Simulation summary

formula; symmetry; theory; remark; result
LaScPt2Al; I-4m2; DFT-r2SCAN; -; "mean La Bader volume 22.1 Å³; mean Sc Bader volume 10.9 Å³; mean Pt Bader volume 31.4 Å³; mean Al Bader volume 9.9 Å³"
Ba2CaCu4O8; Cmmm; DFT-HSE06; -; calculated energy band gap 0.00 eV
CuTiTaS4; Imma; DFT-r2SCAN; -; calculated energy band gap 0.00 eV
Tm2MoO6; C2/c; r2SCAN shifted to the HSE06 gap; 4f levels left out; "direct absorption edge (α = 1 μm⁻¹) 3.91 eV; calculated onset–gap separation (E_onset − E_gap) 0.64 eV; direct absorption edge (α = 10 μm⁻¹) 4.32 eV; absorption coefficient at 589 nm from direct transitions 0.00 per μm; ideal solar cell efficiency for a 0.5 μm thick absorber with direct absorption only 0.4 %"
Sc3Cu; Pnma; DFT-r2SCAN; -; "perceptual lightness L* 78; a* 0.00; yellowness (b*) 4; CIELAB chroma C* 4"
WMo2Fe; Cmm2; DFT-r2SCAN; -; size of the spin moment per iron atom with spin-orbit interaction included 2.69 Bohr magnetons
SrLaCu3; Cmcm; DFT-r2SCAN; -; "unscreened Drude plasma energy 3.71 eV; minimum unscreened plasma energy over polarizations 3.38 eV; ħω of the lowest plasmon 10.86 eV; localised surface plasmon Q factor (−ε1/ε2) for 633 nm light 1.1; solar absorptance αs (opaque) 35 %; VLT (10 nm film) 46 %"
CaYAuZn; P4mm; DFT-r2SCAN; -; "n(Y 4d) per atom summed over filled states 2.5; centre of gravity of the occupied Y 4d states with respect to the Fermi energy -2.13 eV; n(Au 5d) per atom summed over filled states 9.7; centre of gravity of the occupied Au 5d states with respect to the Fermi energy -4.89 eV; n(Zn 3d) per atom summed over filled states 10; centre of gravity of the occupied Zn 3d states with respect to the Fermi energy -7.22 eV"
C7H5NO5; P-1; r2SCAN+rVV10; -; heat of formation -0.42 eV/atom
CsRb2AuO2; Pnma; r2SCAN+rVV10; -; "n(O 2p) per atom summed over filled states 5.3; DOS-weighted average of E − E_VBM over occupied O 2p states -1.76 eV"
AgAu2; Immm; DFT-r2SCAN; -; "11 component of the elastic stiffness tensor in Voigt notation 189 GPa; 12 component of the elastic stiffness tensor in Voigt notation 123 GPa; 13 component of the elastic stiffness tensor in Voigt notation 101 GPa; 22 component of the elastic stiffness tensor in Voigt notation 158 GPa; 23 component of the elastic stiffness tensor in Voigt notation 124 GPa; 33 component of the elastic stiffness tensor in Voigt notation 183 GPa"
Sc4SbAs2Se; P2/m; DFT-r2SCAN; -; "mean Sc Bader volume 11.5 Å³; mean Sb Bader volume 35.6 Å³; mean As Bader volume 30.8 Å³; mean Se Bader volume 30.7 Å³"
C26H6F10N2; P-1; r2SCAN+rVV10; -; bulk modulus B0 16 GPa
Bi2(SO4)3 (bismuth(III) sulfate); C2/c; GW (G0W0@r2SCAN); -; calculated energy band gap 7.16 eV
Y3Co; Pnma; DFT-r2SCAN; With all its spins parallel, the crystal lies 19 meV per spin above this order in r2SCAN, which is far less than in the model. So its spins don't follow the model, and none of these values can be relied on; average Co spin magnetic moment within the atomic sphere 0.99 Bohr magnetons
Na2EuInSb2; Pmc21; DFT-HSE06; -; calculated energy band gap 0.00 eV
Hf4RhCu; P4/mmm; DFT-r2SCAN; -; "⟨q_Bader⟩(Hf) 0.79 e; ⟨q_Bader⟩(Rh) -1.67 e; ⟨q_Bader⟩(Cu) -1.17 e"
TlPbNdBr6; P-31c; r2SCAN+rVV10 shifted to the HSE06 gap; 4f levels left out; "direct absorption edge (α = 1 μm⁻¹) 4.39 eV; calculated onset–gap separation (E_onset − E_gap) 0.14 eV; direct absorption edge (α = 10 μm⁻¹) 4.62 eV; absorption coefficient at 589 nm from direct transitions 0.00 per μm; ideal solar cell efficiency for a 0.5 μm thick absorber with direct absorption only 0.0 %"
Sr3Rh2Sb4; C2/m; r2SCAN+rVV10; -; "mean Sr Bader volume 19.8 Å³; mean Rh Bader volume 22.4 Å³; mean Sb Bader volume 34.2 Å³"
M-type hexaferrite barium ferrite; -; r2SCAN+U; -; "linear pressure coefficient of Eg -17.4 meV/GPa; calculated volume deformation potential of the band gap aV 3.14 eV; d ln M/d ln V 0.10; bulk modulus of elasticity 181 GPa"
YTiAl4; F-43m; DFT-r2SCAN; -; "d ln M/d ln V 1.52; bulk modulus of elasticity 96.0 GPa"
HfZrTi; P63/mmc; DFT-r2SCAN; -; calculated energy band gap 0.00 eV
Y4CuIn; C2/c; DFT-r2SCAN; -; magnetic moment per atom 0.09 μ_B/atom
K4PbNp3O12; Im-3m; DFT-r2SCAN; -; conduction-band effective mass 2.90 mₑ